Calculated properties

| Formula | System | Method | Remark | Result |
|---|---|---|---|---|
| SiOCH, modeled as methylated amorphous SiO2 with 2.8 Si-CH3 and 1.4 OH per nm² | reaction Co(CO)3(NO) → Co(CO)2(NO)* + CO at a full inhibitor layer of (dimethylamino)trimethylsilane (bound by SiMe3(NMe2) + H* → SiC3H9* + C2H7N; 0.7 per nm²), 1.45 nm² cell, gas at 10 Pa | transition-state theory on HSE06-D3(BJ)//r2SCAN+rVV10 | not checked against measurements; from a constrained structure, not a true saddle; its electronic state is in doubt; one patch of a glass that a learned potential made; the slab may have a lower form; with estimated vibrations | common logarithm of the net per-site reaction rate in s⁻¹ at 150 °C, competition from other reactions ignored -8.8; common logarithm of the net per-site reaction rate in s⁻¹ at 250 °C, competition from other reactions ignored -7.0; common logarithm of the net per-site reaction rate in s⁻¹ at 350 °C, competition from other reactions ignored -5.8 |
| GaN(0001) with a mixed 3:1 OH:H2O termination, one group on every top Ga atom | tetrakis(dimethylamido)hafnium adsorbed, 1.05 nm² cell | r2SCAN+rVV10 | not checked against measurements; a lower, reacted state exists; the polar slab has an unscreened field; the slab has a lower form | adsorption energy for molecular (undissociated) adsorption, negative if favorable -1.10 eV |
| clean (110) surface of tungsten | tris(cyclopentadienyl)lanthanum adsorbed on a full inhibitor layer of butanethiol (bound by BuSH → C4H9S* + ½ H2; 6.1 per nm²), less one molecule per cell,, 1.48 nm² cell, gas at 10 Pa | transition-state theory on optB88-vdW//r2SCAN+rVV10 | not checked against measurements; the reference layer relaxed to a lower form; with estimated vibrations | log10 of the fractional coverage of physisorbed or chemisorbed intact molecules in equilibrium with the gas at 250 °C, not counting reactions -4.7 |
| clean (111) surface of copper | reaction CoCp(CO)2 → Co(CO)2* + C5H5* (CoCp(CO)2 = dicarbonyl(cyclopentadienyl)cobalt), 0.88 nm² cell | r2SCAN+rVV10 | not checked against measurements; the path was followed in a higher electronic state | reaction energy with the products still adsorbed, referenced to the separated reactants -1.17 eV |